{"formula": "K2Mn(SeO4)2·2H2O", "sg": "P-1, no. 2", "xc": "r²SCAN+U shifted to the HSE06 gap", "refractive index at long wavelengths": 1.63, "electronic permittivity": 2.66, "refractive index at 589 nm": 1.65, "birefringence at long wavelengths": 0.039, "birefringence at 589 nm": 0.043, "Abbe number": 49}
{"formula": "Cs2ThAt6", "sg": "Fm-3m", "xc": "r²SCAN shifted to the HSE06 gap + spin-orbit coupling", "refractive index at long wavelengths": 2.16, "electronic permittivity": 4.66, "refractive index at 589 nm": 2.33, "onset of direct absorption at 1 per μm [eV]": 2.78, "calculated onset above band gap [eV]": 0.08, "onset of direct absorption at 10 per μm [eV]": 3.06}
{"formula": "Ag2MgPdF6", "sg": "C2/m, no. 12", "xc": "r²SCAN shifted to the HSE06 gap", "refractive index at long wavelengths": 1.76, "electronic permittivity": 3.11, "refractive index at 589 nm": 1.81, "birefringence at long wavelengths": 0.062, "birefringence at 589 nm": 0.087, "Abbe number": 17}
{"formula": "Ho3NbO7", "sg": "P-1, no. 2", "xc": "r²SCAN shifted to the HSE06 gap", "refractive index at long wavelengths": 2.05, "electronic permittivity": 4.20, "refractive index at 589 nm": 2.10, "birefringence at long wavelengths": 0.065, "birefringence at 589 nm": 0.072, "Abbe number": 32}
{"formula": "Ca2(CN2)F2", "sg": "P-3m1, no. 164", "xc": "r²SCAN shifted to the HSE06 gap", "refractive index at long wavelengths": 1.68, "electronic permittivity": 2.83, "refractive index at 589 nm": 1.70, "birefringence at long wavelengths": 0.339, "birefringence at 589 nm": 0.367, "Abbe number": 42}
{"formula": "PdGeS3", "sg": "C2/m, no. 12", "xc": "r²SCAN+rVV10 shifted to the HSE06 gap", "refractive index at long wavelengths": 2.70, "electronic permittivity": 7.30, "refractive index at 589 nm": 2.97, "birefringence at long wavelengths": 0.447, "birefringence at 589 nm": 0.545, "onset of direct absorption at 1 per μm [eV]": 2.60}
{"formula": "Bi4(P2Se6)3", "sg": "P21/c", "xc": "r²SCAN+rVV10 shifted to the HSE06 gap", "refractive index at long wavelengths": 3.07, "electronic permittivity": 9.41, "refractive index at 589 nm": 3.63, "birefringence at long wavelengths": 0.233, "birefringence at 589 nm": 0.378, "onset of direct absorption at 1 per μm [eV]": 2.20}
{"formula": "Fe10OF19", "sg": "Amm2, no. 38", "xc": "r²SCAN+U shifted to the HSE06 gap", "refractive index at long wavelengths": 1.61, "electronic permittivity": 2.58, "refractive index at 589 nm": 1.65, "birefringence at long wavelengths": 0.082, "birefringence at 589 nm": 0.114, "onset of direct absorption at 1 per μm [eV]": 3.30}